PbZrO3 (PZO) [R-3, no. 148] by HSE06 hybrid DFT (remark: doubtful: it relaxed to a cell whose proportions differ from the given one's by over 8%) => theoretical smallest direct gap 4.874 eV, shear modulus (Hill average) 16.54 GPa, Young's modulus (Hill average) 41.00 GPa, elastic constant C11 147.2 GPa, elastic constant C12 52.63 GPa, elastic constant C13 6.42 GPa
Mg6STe5 [P3m1, no. 156] by M06-2X => theoretical band gap 4.75 eV
ZrSi (zirconium monosilicide) [Cmmm, no. 65] by optB88-vdW => energy of formation -0.51 eV/atom; vs experiment: ZrSi (phase not stated): formation enthalpy -155 kJ/mol (298 K)
VTi2Si3C6 [P3m1], at 8 GPa by r2SCAN meta-GGA => change in volume -3.713 %